We ran r2SCAN+rVV10 on the TiC(100)-supported Rh_3 cluster (bare support) (most stable cluster geometry obtained, surface reaction not included) (remark: this method missed its lab check; rests on an intact structure that is metastable against reacting with the surface) and found that its binding energy per atom relative to isolated adatoms (positive = bound) is 0.48 eV, its reaction energy for cluster(N) → cluster(N−1) + isolated adatom, all adsorbed is 0.67 eV, its energy per atom relative to the bulk metal is 1.15 eV and its Eb/n relative to isolated gas-phase atoms (positive = bound) is 4.64 eV.

We ran r²SCAN on Bi_Si in alpha-quartz SiO2 (P3221, trigonal) (minimum-energy configuration at every charge state) (remark: a doubtful state; not checked against measurements) and found that its lowest diagonal component of the elastic dipole tensor in its principal axes, for charge state -1 and a Fermi level at the valence band edge (positive if it swells the crystal) is 4.3 eV, its intermediate principal value of the elastic dipole tensor (positive = expansive) for charge state -1, Fermi level at the VBM is 5.5 eV and its P1 in the -1 charge state for EF = Ev (elastic dipole principal values ordered P1 ≥ P2 ≥ P3, positive for dilatation of the crystal) is 12.7 eV.

When the gas-phase ligand exchange MoI4 + BH3 → MoHI3 + BH2I is calculated with CCSD(T)//ωB97X-D3(BJ) (remark: not checked against measurements), the ΔH_rxn at 298 K is 57.2 kJ/mol.

We ran HSE06 on Er_Hf in orthorhombic ordered Hf0.5Zr0.5O2 (Cmmm, orthorhombic) (remark: a lower state may be missing; a charge may not be stable; not checked against measurements) and found that its 0–0 transition energy for electron capture starting from charge state 0 is 4.98 eV, its lattice relaxation energy for electron capture by the 0 charge state is 1.48 eV, its average vibrational quantum for electron capture by a centre of charge 0 is 48 meV, its lower bound to the Huang-Rhys S factor for electron capture at a centre in charge state 0 is 30.8, its classical electron capture barrier for charge state 0 is 2.07 eV and its free-to-bound emission peak (radiative electron capture, initial q = 0) is 3.50 eV.

We ran LAK on r2SCAN geometries on ZnO (P63mc) with Mg on 6.25% of the Zn sites (2.6×10²¹ cm⁻³) (periodic array of neutral dopants, at the undoped r2SCAN lattice, no spin-orbit coupling) (remark: not checked against measurements) and found that its impurity scattering potential for electrons (rms matrix element times cell volume) at q = 0.60 Å⁻¹ and 1.05 eV from the conduction band edge is 24 eV Å³.

We ran harmonic transition-state theory on rev-vdW-DF2 on breakdown of CH3N(CH2)CH2 already adsorbed on Al/Sc-terminated Al3Sc(111) into CH3NCH2* and CH2* (remark: this method missed its lab check on barriers) and found that its log10 kf(200 °C) in s⁻¹ is 1.5, its log10 kf(300 °C) in s⁻¹ is 3.6, its log10 kf(400 °C) in s⁻¹ is 5.1 and its base-10 logarithm of the per-site reverse rate constant in s⁻¹ at 300 °C and unit coverages is -5.3.

When P on Ge's site next to a vacancy of Si in zinc-blende SiGe (F-43m) (an ordered alloy, charge 0, spin 1/2, about Cs symmetry, nucleus: Si with 4 Ge at 2.40 to 2.41 Å, 6.1 Å from the atom with the most spin, mean of 2 alike) is calculated with PBEsol on HSE06 geometries, the spin-up minus spin-down electron count in the atom's Voronoi cell is 0.019 electrons.

We ran LDA on the polar Pca2₁ phase of ZrO2 with 3.12 cat.% Ba and compensating vacancies on 1.56% of O sites (on a (001) polar-phase template at -3% epitaxial strain, in its own energetically favored orientation, one Zr31BaO63 quasirandom configuration) (remark: not checked against measurements) and found that its short lattice constant of the pseudocubic cell is 4.867 angstrom, its bpc (apc ≤ bpc ≤ cpc) is 5.075 angstrom and its maximum pseudocubic lattice parameter is 5.290 angstrom.

We ran CCSD(T)//ωB97X-D3(BJ) on the gas-phase dissociative electron attachment e⁻ + InFCl → InF⁻ + Cl (remark: not checked against measurements) and found that its thermodynamic threshold energy at 0 K is 1.43 eV.

We ran r2SCAN-D4//ωB97X-D3(BJ) on the reaction TaF5(C2H4)(g) + e⁻ → TaF5⁺(g) + C2H4(g) + 2e⁻ (remark: not checked against measurements) and found that its thermodynamic threshold energy at 0 K is 13.76 eV.

When Th at the Ir(111)‖3C-SiC(111) coincidence interface, SiC being Si-terminated (1 solute per 0.77 nm², 4:3 surface unit cell match, twist angle 30°, SiC strain 1.9% and 1.9%) is calculated with PBEsol (remark: the same calculation in r2SCAN missed its lab check; an idealized interface, with no sites tried inside the SiC; the conductor would break within itself first), the Rice-Wang embrittlement energy per solute atom, signed negative for embrittlers and positive for cohesion enhancers, solute ending up on the Ir fracture surface is -2.43 eV.

When Cl2 at the mono-H-terminated Si(111) surface, one H per topmost Si (0.87 intact molecules per nm²) is calculated with r2SCAN+rVV10 (remark: at best metastable, as a reacted form is lower in r2SCAN+rVV10), the deformation energy of the surface is 0.03 eV, the deformation energy of the adsorbate is 0.02 eV, the adsorbate-surface interaction energy relative to the deformed fragments is -0.28 eV, the change in nonlocal dispersion energy on adsorption is -0.14 eV, the ΔZPVE upon adsorption is 0.01 eV and the top harmonic vibrational wavenumber of the adsorbate is 447 cm^-1.

When the aqueous conversion of [Al(H3SiO4)2(H2O)4]⁺ (octahedral, singlet, ligand bound by 2 O, protonated at O ×6) to [Al(H3SiO4)2(H2O)3]⁺ (trigonal bipyramidal, singlet, ligand bound by 2 O, protonated at O ×6) (balanced by liquid water; ligand, in any protonation state: silicate) is calculated with PBE0-D3(BJ)/SMD//B3LYP-D4 with no outer waters (remark: not checked against measurements), the Gibbs energy change under standard-state conditions at 25 °C is 3.4 kJ/mol.

When polar orthorhombic (Pca21) HfO2 with Ga on 12.5% of the cation sites and Ta on 12.5% of the cation sites (stress-free, one quasi-random Hf24Ga4Ta4O64 cell, single domain, axis 1 the long one and 3 along the polarization as counted from fluorite) is calculated with r²SCAN (remark: not checked against measurements; the polar phase is strongly distorted; uncertain, as one strain is very soft), the piezo coefficient d31 is -81.5 pm/V, the piezo coefficient d32 is 1.8 pm/V, the piezo coefficient d15 is -40.8 pm/V and the piezo coefficient d24 is 3.8 pm/V.

When the Σ21 (4-21)[11-2] symmetric tilt grain boundary in fluorite CoSi2 is calculated with PBEsol (remark: not checked against measurements; may include another fault beside the boundary; a lower structure may exist; may depend on the cell's size), the grain-boundary energy, γGB is 1.202 J/m^2.

We ran HSE06 on r2SCAN geometries on a Ga atom (neighbours O at 1.87, 1.88, 1.90 and 1.95 Å; nearest metal In at 3.01 Å; 2.47 Å from the defect) at interstitial H (charge +1; as a hydroxyl; nearest metals Ga at 2.5 Å, In at 2.6 Å, In at 2.8 Å, Zn at 2.8 Å and Ga at 2.8 Å) in amorphous InGaZnO4 (remark: such values missed their lab check; a learned potential made the glass) and found that its nuclear quadrupole coupling constant C_Q of ⁷¹Ga is -25.2 MHz and its asymmetry parameter of the nuclear quadrupole interaction is 0.60.

When the gas-phase reaction CH3N(CH3)CH2C(CH3)O → CH3C(CH2)O + N(CH3)2 is calculated with a collision-limit estimate on ωB97M-V//PBE0-D3(BJ) with Lindemann falloff (remark: not checked against measurements), the log10 of an upper bound on the rate constant in s⁻¹ at 300 °C, in 100 Pa of N2 is -7.2.

When the gas-phase ion-pair formation e⁻ + TiCp(NH2)3 → TiCp(NH2)2⁺ + NH2⁻ + e⁻ is calculated with r2SCAN-D4//ωB97X-D3(BJ) (remark: not checked against measurements), the thermodynamic threshold energy at 0 K is 8.78 eV.

We ran PBE0-D3(BJ)//ωB97X-D3(BJ) on gaseous RuO (name: ruthenium monoxide) (remark: not checked against measurements; a ground state's spin is unsure) and found that its adiabatic IP is 8.81 eV.

When the 90° Shockley partial dislocation in cubic GaSb (F-43m, cubic) (Burgers vector 1/6⟨112⟩, line along ⟨110⟩, glide plane (111), core structure: glide set, with the single-period reconstruction, dipole array with cores 21 Å apart) is calculated with dielectric-dependent r2SCAN hybrid on r2SCAN geometries (remark: the same calculation in r2SCAN missed its lab check; the cell has little or no gap, so it may not be converged; an electronic state is unsure), the E_core − E_core(lowest structure in r2SCAN), Ga/Sb core average is 0.034 eV/Å.

When the etch step (*N)2(*NH)GeF + HCl(g) → (*N)2GeClF···*NH2 (HCl adding across the Ge-N back bond (to *NH); Ge in place of the reacting Si atom) on β-Si3N4(0001) with 6.0 NH2 and 6.0 NH per nm² (1.50 nm² cell) is calculated with RPBE//r2SCAN+rVV10 (remark: r2SCAN+rVV10 missed its lab check on barriers; a higher saddle may lie on the way; a proton is already shared or passed in the adsorbed state), the forward barrier from the adsorbed state is 1.29 eV.

When the gas-phase reaction WO(OMe)4 → WO(OMe)3 + OMe is calculated with a collision-limit estimate on ωB97M(2)//PBE0-D3(BJ) (remark: not checked against measurements), the upper limit of log10 k∞ (k∞ in s⁻¹) at 200 °C is -21.5, the upper limit of log10 k∞ (k∞ in s⁻¹) at 300 °C is -14.4 and the upper limit of log10 k∞ (k∞ in s⁻¹) at 400 °C is -9.4.

We ran HSE06 on 2% biaxially tensile-strained free-standing ML 2H-WS2 containing one S_W defect (remark: a charge is only barely stable; such values missed their lab check) and found that its transition level ε(0/+) measured from the VBM is 0.04 eV, its transition level ε(0/+) measured down from the CBM is 1.83 eV and its vacuum-referenced (+1/0) charge transition level is -5.98 eV.

We ran HSE06 on V_O in A-La2O3 (charge -2, spin 1, on the O site with 4 La at a mean 2.39 Å, about C3v symmetry, nucleus: La with 6 O at 2.42 to 2.81 Å, with the most spin) and found that its spin-up minus spin-down electron count in the atom's Voronoi cell is 0.441 electrons, its local s-channel spin population (PAW-sphere projection) is 0.009 electrons, its l = 1 component of the spin population in the atom's PAW sphere is 0.015 electrons, its atomic d spin population ρd (PAW sphere) is 0.167 electrons and its f-projected spin magnetization within the atom's PAW sphere is 0.014 electrons.